Computed values

formula & space group & system & theory & remark & largest spin moment on one atom [μB] \\
\hline
potassium hexafluoroiridate(V) (KIrF$_{6}$) & R$\bar{3}$m & (11$\bar{2}$0)-oriented surface, 15.2 Å film & HSE06 & - & 1.111 \\
Rb$_{2}$CoI$_{4}$ & P2$_{1}$/m & - & r2SCAN & - & 2.490 \\
BaMnS$_{2}$O$_{8}$ & P321 & - & r2SCAN+rVV10 & - & 4.442 \\
Sr$_{2}$NiO$_{3}$Cl & - & thin film exposing the (100) face, about 8 Å thick & r2SCAN & - & 0.933 \\
CsVSSe2 & P-1 & (100) surface, 10.9 Å film & r2SCAN+rVV10 & - & 1.369 \\
CaNi$_{2}$P$_{2}$O$_{8}$ & R$\bar{3}$ & - & r2SCAN+rVV10 & - & 1.701 \\
EuCu$_{3}$Mn$_{4}$O$_{12}$ & Im$\bar{3}$ & vanadium on the Mn site, 1 in 8 & r2SCAN & not the ground state; doubtful & 6.250 \\
MgV$_{4}$S$_{8}$(001) surface & F$\bar{4}$3m & 14.6 Å film & LDA & - & 1.261 \\
Fr$_{3}$FeF$_{6}$(110) surface & Fm$\bar{3}$m & 10.1 Å film & HSE06 & - & 4.270 \\
CsCrVCl6 & P312 & (11-20) surface, 6.2 Å film & r2SCAN & - & 3.443 \\
V$_{4}$SbSe$_{8}$(001) surface & F$\bar{4}$3m & 15.3 Å film & HISS & - & 2.092 \\
monoclinic ferric arsenate(001) surface & - & 11.0 Å film & r2SCAN+rVV10 & not the ground state & 3.968 \\